First-principles data

(111) facet of CaF2, reaction Ca* + F* + Hacac(g) → Ca(acac)* + HF(g) at a top Ca atom (originally bonded to 7 F), lateral cell area of 1.52 nm² by ωB97M-V//r²SCAN+rVV10 (remark: not checked against measurements) → reaction energy ΔE for taking up the ligand 0.43 eV
elementary step CH3NH2* + * → CH3NH* + H* on Ru(0001) by r²SCAN+rVV10//rev-vdW-DF2 (remark: not checked against measurements) → Δ_rE for separately adsorbed species -0.25 eV
O vacancy holding one H in amorphous In-Ga oxide (In:Ga = 1:5), Ga-bound H in charge state 0, bond length 1.58 Å, min. H···O separation 2.60 Å by r²SCAN (remark: a learned potential made the glass) → net charge on H by Bader partitioning -0.41 e
am-Ga2O3, Ga atom (neighbours O at 1.89, 1.90, 2.00, 2.01 and 2.06 Å; nearest metal Ga at 2.96 Å; 2.02 Å from the defect) at an O vacancy (charge +1; the missing O was bonded to 3 Ga; nearest metals Ga at 1.7 Å, Ga at 1.9 Å, Ga at 2.0 Å, Ga at 3.1 Å and Ga at 3.4 Å) by r²SCAN (remark: not checked against measurements; a learned potential made the glass; this method's Ga and In couplings were 30 to 70% too small in two measured radicals; the isotropic part lacks core polarization; this form is never the stable one in HSE06) → isotropic hyperfine parameter for ⁶⁹Ga 141 MHz, smallest-magnitude ⁶⁹Ga A-tensor principal value 133 MHz, intermediate-magnitude ⁶⁹Ga A-tensor principal component 134 MHz, ⁶⁹Ga hyperfine principal value (largest in magnitude) 155 MHz
amorphous WO3 with 4.1 OH per nm² (a model of tungsten's native oxide), reaction O-H* + Hf(NMe2)4 → O-Hf(NMe2)3* + HNMe2 (Hf(NMe2)4 = tetrakis(dimethylamido)hafnium) at a full inhibitor layer of acetic acid (bound by AcOH + OH* → C2H3O2* + H2O; 3.4 per nm²), less one molecule per cell,, 1.46 nm² cell by optB88-vdW//r²SCAN+rVV10 (remark: not checked against measurements; may be too low, as electrons probably enter the slab's coarsely sampled conduction band; one patch of a glass that a learned potential made) → reaction energy before product desorption, relative to the separated reactants -2.00 eV
amorphous indium gallium zinc oxide with an atomic ratio of In:Ga:Zn = 2:1:1, In atom (bonded to 6 O at 2.13 to 2.47 Å), defect-free quenched configuration #7 by LAK on r²SCAN geometries (remark: such values missed their lab check, which had only other elements; a learned potential made the glass) → ¹¹⁵In quadrupolar coupling constant C_Q -175 MHz
an isolated pair of neutral H and Nb atoms, lowest electronic state found, spin-unrestricted by scalar-relativistic r²SCAN → ⟨S²⟩ at 0.05 Å 12, ⟨S²⟩ at 0.07 Å 12, ⟨S²⟩ at 0.1 Å 12, ⟨S²⟩ at 0.125 Å 12, ⟨S²⟩ at 0.15 Å 12, ⟨S²⟩ at 0.2 Å 12
amorphous indium gallium zinc oxide with an atomic ratio of In:Ga:Zn = 2:1:2, O atom (neighbours Ga at 1.85 Å (which has 5 O), In at 2.08 Å (5 O), In at 2.24 Å (6 O), Zn at 2.31 Å (5 O)), sample 2, generated by quenching, no defect introduced, smeared by 1 eV, energy axis anchored to the peak position measured for ZnO by r²SCAN with half a core hole (remark: such values missed their lab check; a learned potential made the glass) → leading-edge position of the O K-edge XAS at σ_abs = 0.25 Mb 531.77 eV, O K-edge XAS centroid (528–548 eV) 539.01 eV, E_peak (O K-edge XAS, peak 1 of 3) 533.9 eV, O K-edge absorption peak energy (2nd of 3 peaks) 535.3 eV, O K-edge XANES peak position (peak 3 of 3) 539.5 eV
Pd-site Pb in amorphous Pd78Cu6Si16, mean value over the sites sampled by RPBE on r²SCAN geometries (remark: not checked against measurements; a learned potential made the glass) → substitution energy with bulk Pb and bulk Pd as reference states 0.57 eV
amorphous indium gallium zinc oxide with an atomic ratio of In:Ga:Zn = 3:1:2, In atom (bonded to 5 O; 3.35 Å from the defect) at an O vacancy holding one H (charge +1; as H on metal; the missing O was bonded to 3 In; nearest metals In at 2.0 Å, In at 2.3 Å, In at 2.5 Å, Zn at 3.6 Å and In at 3.7 Å) by HSE06 on r²SCAN geometries (remark: such values missed their lab check, which had only other elements; a learned potential made the glass) → ¹¹⁵In quadrupolar coupling constant C_Q 166 MHz
gas-phase reaction TiEt(NMe2)3 → TiEt(NMe2)2 + NMe2 by a collision-limit estimate on PBE0-D3(BJ) (remark: not checked against measurements) → upper bound on log10(k∞/s⁻¹) at 200 °C -15.6, upper bound on log10(k∞/s⁻¹) at 300 °C -9.4, upper bound on log10(k∞/s⁻¹) at 400 °C -5.0
bare (110) surface of rutile TiO2, reaction Ti* + ZrCl4(g) → [1 Zr in Ti's place]* + TiCl4(g) at a top Ti atom (originally bonded to 5 O), lateral cell area of 1.15 nm² by r²SCAN+rVV10 (remark: not checked against measurements; sensitive to the slab's thickness) → energy of reaction for the conversion 0.10 eV
Langmuir–Hinshelwood reaction between Mo(NH)Br3* and H* giving Mo(NH)Br2* and HBr* on Mo/N-terminated beta-Mo2N(001) by r²SCAN+rVV10//rev-vdW-DF2 (remark: this method puts whole depositions too far uphill; the program warned about an electronic state) → Δ_rE for separately adsorbed species 2.19 eV
aqueous conversion of [Cd(NO3)(H2O)5]⁺ (distorted pentagonal bipyramidal, singlet, ligand bound by 2 O) to [Cd(NO3)(H2O)5]⁺ (octahedral, singlet, ligand bound by 1 O), ligand, in any protonation state: nitrate by r²SCAN-D4/SMD//B3LYP-D4 with no outer waters (remark: not checked against measurements) → Gibbs energy change under standard-state conditions at 25 °C 8.3 kJ/mol
α-Al2O3 (R-3c), N on O's site next to interstitial Cu, in its lowest form at each charge by HSE06 (remark: the supercell may bias an open shell's anisotropy; not checked against measurements) → (+2/+1) charge transition level above the VBM at -1.5% hydrostatic volume change 1.577 eV, (+2/+1) charge transition level above the VBM at +1.5% hydrostatic volume change 1.632 eV, ε(+2/+1) − E_VBM at -2% biaxial (001) strain 1.535 eV, ε(+2/+1) − E_VBM at +2% biaxial (001) strain 1.460 eV, Fermi level above E_V at which the stable charge state changes between +2 and +1, for the lowest-energy defect orientation at -1% strain under uniaxial stress along [100] 1.573 eV, Fermi level above E_V at which the stable charge state changes between +2 and +1, for the lowest-energy defect orientation at +1% strain under uniaxial stress along [100] 1.560 eV
Si(100)-(2×1), with one H on each dimer atom, etch step (*Si)SiF3 + F2(g) → *SiF + SiF4(g) (F2 breaking the last Si-Si back bond; once the site has reacted with 2 HF), 1.18 nm² cell by r²SCAN+rVV10 → length of the newly formed Si-F bond in the product 1.62 Å
MoHOF3* + H* → MoOF3* + H2* step on the (110) surface of Mo by harmonic transition-state theory on r²SCAN+rVV10//rev-vdW-DF2 (remark: the same calculation in rev-vdW-DF2 missed its lab check on barriers; only an estimate, as no saddle converged) → log10 of the forward rate constant in s⁻¹ at 200 °C, per site at unit coverages 3.7, log10 of the forward rate constant in s⁻¹ at 300 °C, per site at unit coverages 5.5, log10 of the forward rate constant in s⁻¹ at 400 °C, per site at unit coverages 6.7, lg(k_rev/s⁻¹) at 300 °C, site-normalised, unit coverages 8.4
β-trisilicon tetranitride (P63/m, no. 176), Al–vacancy defect pair (Al(Si)–Va(N)), charge +1, spin 1/2, on the N site with 3 Si at a mean 1.73 Å, about Cs symmetry, nucleus: N with 3 Si at 1.69 to 1.77 Å, 1.69 Å from the atom with the most spin by r²SCAN on HSE06 geometries (remark: this charge is never the stable one) → C_Q(¹⁴N) -1.99 MHz, Voronoi spin population of the atom 0.046 electrons
(101) surface of α-cristobalite SiO2 with a single-silanol density of 4.9 nm⁻², Sb atom (in C6H19N3Sb; bonded to 3 N, and to O of the surface) of reacted Sb(NMe2)3 (turned into C6H19N3Sb (with H from the slab, on O)), θ = 0.61 nm⁻² by r²SCAN ΔSCF on r²SCAN+rVV10 geometries (remark: not checked against measurements; other products may be lower) → initial-state part of the Sb 3d5/2 shift (relative to Sb bonded to 3 N in gaseous Sb(NMe2)3) 1.21 eV
cyclo[CCHCHCHCH]* → CHCHCHCHC* on Co(0001) by harmonic transition-state theory on RPBE//rev-vdW-DF2 → log10(k_1/s⁻¹), forward step, T = 200 °C 7.5, log10(k_1/s⁻¹), forward step, T = 300 °C 8.4, log10(k_1/s⁻¹), forward step, T = 400 °C 9.0, decadic logarithm of the backward rate coefficient in s⁻¹ at 300 °C 5.2
otherwise H-terminated Ge(110), band of the Ge-H stretch of GeH bonded to three Ge (2 modes per cell) at the reacting site after the step SiH2Cl2(g) → SiHCl2* + H* (at two bonded surface atoms (bare Ge and bare Ge)), lateral cell size 1.4 nm² by PBEsol (remark: the product may have lower forms) → average interatomic distance in the bonds that stretch 1.550 Å
the gas-phase silylation RuCp2 + SiH4 → Ru(SiH3)Cp + CpH by transition-state theory with Eckart tunneling on ωB97M-V//ωB97X-D3(BJ) (remark: not checked against measurements; in ωB97M-V at 300 °C it's limited by the products' separation, so only an upper bound) → common logarithm of the high-pressure limiting rate coefficient in cm³ molecule⁻¹ s⁻¹ at 100 °C -51.5, common logarithm of the high-pressure limiting rate coefficient in cm³ molecule⁻¹ s⁻¹ at 200 °C -41.7, common logarithm of the high-pressure limiting rate coefficient in cm³ molecule⁻¹ s⁻¹ at 300 °C -35.3, common logarithm of the high-pressure limiting rate coefficient in cm³ molecule⁻¹ s⁻¹ at 400 °C -30.9
gas-phase dissociative ionization e⁻ + MoO2Cl2(OMe2) → MoO2Cl(OMe2) + Cl⁺ + 2 e⁻ by ωB97M-V//ωB97X-D3(BJ) (remark: not checked against measurements) → thermochemical threshold E_th(0 K) 16.36 eV
CoCl2* + Al* → AlCl* + CoCl* on the Al/Co-terminated CoAl(110) surface by rev-vdW-DF2 (remark: this method missed its lab check; the saddle is only one stage's, and another may be higher; a lower minimum lies just before the saddle; DFT didn't follow the whole path) → activation energy E_a (reference: reactants adsorbed separately) 0.05 eV
tetragonal (P42/nmc) Hf0.5Zr0.5O2 with N on 1.56% of the anion sites and F on 1.56% of the anion sites, no applied stress, one SQS realization with cell contents Hf16Zr16O62NF by r²SCAN+rVV10 → Bader charge of Hf (average) 2.73 e, Bader charge of Zr (average) 2.69 e, Bader charge of O (average) -1.36 e, Bader charge of F (average) -0.82 e, Bader charge of N (average) -1.74 e
bare Pt(111), one impact of a neutral 4 eV Xe atom, incident at 45° from the normal, on a line that passes 1.53 Å from Pt at the top and 1.54 Å from Pt at the top, slab at 0 K, depths below the host's highest atom, negative above it by r²SCAN molecular dynamics (remark: one trajectory, not a mean) → distance from the projectile to the nearest atom at 1.3 fs 4.47 Å, distance from the projectile to the nearest atom at 27.2 fs 4.07 Å, distance from the projectile to the nearest atom at 53.7 fs 3.72 Å, distance from the projectile to the nearest atom at 80.2 fs 3.37 Å, distance from the projectile to the nearest atom at 107.2 fs 2.81 Å, distance from the projectile to the nearest atom at 136.3 fs 2.38 Å
cristobalite-like germanium(IV) selenide (I-42d, no. 122), substitutional P impurity at the Se site by DD-RSH-CAM (remark: this method missed its lab check) → (+/0) defect level above the top of the valence band 0.74 eV, (+/0) defect level below the bottom of the conduction band 2.13 eV, (0/-) defect level above the top of the valence band 1.38 eV, (0/-) defect level below the bottom of the conduction band 1.49 eV
ruthenium monoaluminide (RuAl) (Pm-3m, no. 221), free-standing 1.12 nm thick (111) film, thickness 13 atomic layers, two Al-terminated surfaces, plus an ordered top-side N adlayer, areal density 6.5 at./nm² by r²SCAN (remark: not checked against measurements; the adsorbed layer is unstable against desorbing as molecules) → surface binding energy per adsorbed N atom with respect to ½ N2 (negative if favourable, not ZPE-corrected) 0.06 eV
am-InGaZnO4, Zn atom (bonded to 4 O; 3.99 Å from the defect) at an O vacancy (charge +2; the missing O was bonded to 1 Ga and 2 Zn; nearest metals Zn at 2.0 Å, Zn at 2.0 Å, Ga at 2.6 Å, Ga at 2.9 Å and In at 3.7 Å) by HSE06 on r²SCAN geometries (remark: such values missed their lab check; a learned potential made the glass; includes a lasting rearrangement of the glass) → nuclear quadrupole coupling constant C_Q of ⁶⁷Zn -17.4 MHz
amorphous carbon-doped silicon oxide (SiCOH) with a methyl/Si molar ratio of one third (represented by Si30C10O55H30), one CH4 molecule, deepest energy well in a single cell, centered 2.55 Å from the closest atom of the undisturbed matrix, with a closest H–H contact of 2.41 Å by rev-vdW-DF2 on r²SCAN+rVV10 geometries (remark: not checked against measurements; the glass is a bond-switching model) → solution energy (relative to the free gas, negative if bound) -0.26 eV
gas-phase abstraction pathway from Pt(CH3)2(CO)2 + H to Pt(CH2)(CH3)(CO)2 + H2 by ωB97X-D3(BJ) → change in entropy from reactants to products at 298 K and 1 bar 15.2 J/(mol K), vibrational zero-point term in Δ_rH -7.9 kJ/mol
ruthenium monosilicide (RuSi) (Pm-3m, no. 221), Si self-interstitial by PBEsol + dilute-defect thermodynamics (remark: not checked against measurements; may not be converged with the cell's size) → effective defect formation energy in the stoichiometric compound at low temperature 6.66 eV